Calculations on a (001) thin film of Ru6Ti5W (~13 Å thick ({110} of the parent cubic lattice), outermost Ru replaced by Al) with GGA-PBEsol yield an electronic DOS in a window of about ±0.2 eV centered on the Fermi energy of 0.586 states/eV per atom.

With rVV10, we obtain for orthorhombic gadolinium tritelluride (GdTe3) in Cmcm, No. 63 an electronic DOS in a window of about ±0.2 eV centered on the Fermi energy of 0.288 states/eV per atom, a spin polarization around the Fermi energy of 2.30 % and a maximum local spin moment of 6.978 μ_B.

With HSE06, we obtain for the (100) surface of Sc2HfP2 in P4/mbm (13.8 Å film) an electronic DOS in a window of about ±0.2 eV centered on the Fermi energy of 0.560 states/eV per atom.

With HISS, we obtain for hexagonal AsBaPd(11-20) surface in P-6m2, No. 187 (6.5 Å thick film) an electronic DOS in a window of about ±0.2 eV centered on the Fermi energy of 0.327 states/eV per atom.

Calculations on orthorhombic B4Nb3(010) surface in Immm, No. 71 (8.2 Å thick film) with GGA-PBEsol yield an electronic DOS in a window of about ±0.2 eV centered on the Fermi energy of 0.531 states/eV per atom.

Calculations on the (100) surface of WPt2Ni in I4/mmm (9.5 Å film) with MGGAC yield an electronic DOS in a window of about ±0.2 eV centered on the Fermi energy of 0.671 states/eV per atom.

With r²SCAN, we obtain for tetragonal Ag8Sb(100) surface in I4/mmm, No. 139 (17.4 Å thick film) an electronic DOS in a window of about ±0.2 eV centered on the Fermi energy of 0.312 states/eV per atom.

With PBEsol+SOC, we obtain for the (110) surface of Fe3RhCo2 in P4/mmm (4.0 Å film) an electronic DOS in a window of about ±0.2 eV centered on the Fermi energy of 0.792 states/eV per atom, a maximum local spin moment of 2.972 μ_B and a maximum absolute site-resolved orbital moment m_orb of 0.082 μ_B.

Calculations on trigonal CoFe5(11-20) surface in P-3m1, No. 164 (7.9 Å thick film) with HSE12s yield an electronic DOS in a window of about ±0.2 eV centered on the Fermi energy of 0.271 states/eV per atom, a spin polarization around the Fermi energy of -1.05 % and a maximum local spin moment of 3.328 μ_B.

With PBEsol+SOC, we obtain for the (001) surface of UMn4P2 in P42/mnm (3.6 Å film) (remark: doubtful) an electronic DOS in a window of about ±0.2 eV centered on the Fermi energy of 1.388 states/eV per atom, a maximum local spin moment of 0.951 μ_B and a maximum absolute site-resolved orbital moment m_orb of 0.390 μ_B.

With r²SCAN, we obtain for rock-salt gallium phosphide(001) surface (5.1 Å thick film) an electronic DOS in a window of about ±0.2 eV centered on the Fermi energy of 0.555 states/eV per atom.

With r²SCAN, we obtain for tetragonal Hf4N4Ta(001) surface in I4/m, No. 87 (4.5 Å thick film) an electronic DOS in a window of about ±0.2 eV centered on the Fermi energy of 0.463 states/eV per atom.